DFT results

Formula	Symmetry	Case	Functional	Remark	Energy of formation [eV]
hexagonal chromium rhodium nitride (Cr₂RhN)	P6̄m2	neutral vacant rhodium site, 36-atom cell, from the pure elements	r²SCAN	-	3.19
monoclinic Ge₅Si	P2/m	neutral vacant germanium site (site 1 of 5), 72-atom cell, Si-rich	r²SCAN	doubtful	3.01
tetragonal lanthanum yttrium manganese silicide (LaYMn₄Si₄)	P4/mmm	neutral manganese-on-silicon antisite defect (4-fold site), 30-atom cell, from the pure elements	r²SCAN	doubtful	2.09
monoclinic strontium lanthanum indium telluride (Sr₂LaInTe₄)	P2/m	neutral vacant indium site, 32-atom cell, from the pure elements	HSE	doubtful: it includes the strain energy of another functional's geometry	0.70
tetragonal intermetallic MgTi₂Rh₃	P4/mmm	neutral rhodium-on-titanium antisite defect, 24-atom cell, from the pure elements	r²SCAN	-	1.51
Hf₂ZrS₄Se₂	-	neutral vacant hafnium site (site 2 of 2) in a sheet, 36-atom cell, from the pure elements	r²SCAN	-	8.33
tetragonal barium strontium magnesium oxide (Ba₂SrMgO)	P4/mmm	neutral barium-on-magnesium antisite defect, 30-atom cell, from the pure elements	GGA-PBEsol	-	1.20
trigonal Zr₃S₄Te₂	P3m1	neutral vacant sulfur site (site 2 of 4), 36-atom cell, from the pure elements	HSE06+D3(BJ)	doubtful: it includes the strain energy of another functional's geometry	4.65
tetragonal hafnium tantalum carbide (HfTa₃C₄)	I4/mmm	neutral vacant carbon site (next to 1 Hf and 5 Ta), 32-atom cell, from the pure elements	r²SCAN+SOC	doubtful: it includes the strain energy of another functional's geometry	1.02
monoclinic mercury zinc telluride (HgZn₃Te₄)	Pm	neutral vacant tellurium site (site 3 of 4), 32-atom cell, from the pure elements	r²SCAN	-	1.99
Hf3ZrSb2As2	P3m1	neutral As interstitial, 32-atom cell, from the pure elements	HSE	doubtful: it includes the strain energy of another functional's geometry	3.12
Hf2Zr4CN5	Pmmm	neutral Zr vacancy (site 1 of 3), 48-atom cell, from the pure elements	DFT-LDA	doubtful: it includes the strain energy of another functional's geometry	5.13
cubic intermetallic MgTiNi₄	F4̄3m	neutral nickel-on-titanium antisite defect, 24-atom cell, from the pure elements	r²SCAN	-	2.10
Ta4Nb2C3	P31m	neutral Ta interstitial, 27-atom cell, from the pure elements	GGA-PBEsol	-	8.30
rhombohedral yttrium indium phosphide (Y₂InP)	R3̄m	neutral yttrium-on-indium antisite defect, 28-atom cell, from the pure elements	PET-OMat-S (machine-learned potential)	-	1.50
rhombohedral intermetallic MgLaAu₄Zn₂	R3̄m	neutral vacant magnesium site, 32-atom cell, from the pure elements	GGA-PBEsol	doubtful	1.43
monoclinic ZrTiGe₂O₈	Cm	neutral vacant oxygen site (site 2 of 8), 36-atom cell, from the pure elements	MS1	doubtful: it includes the strain energy of another functional's geometry	3.06
orthorhombic intermetallic NbSn₅	Pmma	neutral oxygen interstitial, 24-atom cell, Sn-rich	optPBE-vdW	doubtful: it includes the strain energy of another functional's geometry	-1.95
tetragonal intermetallic TiW₂Al₅	P4/mmm	neutral aluminum-on-tungsten antisite defect (next to 12 Al), 32-atom cell, from the pure elements	HSE	doubtful: it includes the strain energy of another functional's geometry	0.33
tetragonal strontium magnesium iridium antimonide (Sr₂MgIr₄Sb₃)	P4̄m2	neutral vacant strontium site, 30-atom cell, from the pure elements	PET-MAD-S 1.6 (machine-learned potential)	-	3.34
Ni6InSn	P-6m2	neutral In-on-Ni antisite (site 1 of 2), 24-atom cell, from the pure elements	HSE	doubtful: it includes the strain energy of another functional's geometry	0.43
tetragonal intermetallic Rb₂CaMgBi₂	P4̄m2	neutral calcium-on-rubidium antisite defect, 24-atom cell, from the pure elements	r²SCAN+D3(BJ)	-	0.91
trigonal intermetallic YIrBi	P31m	neutral vacant iridium site (next to 3 Bi and 6 Y), 27-atom cell, from the pure elements	r²SCAN	-	0.35
tetragonal intermetallic Rh₂PtIn	I4/mmm	neutral vacant indium site, 32-atom cell, from the pure elements	vdW-DF-cx	doubtful: it includes the strain energy of another functional's geometry	3.03